Calculated properties

## Cd$_2$GeS$_4$ [I-4, #82]
r2SCAN results
computed least direct gap: 2.19 eV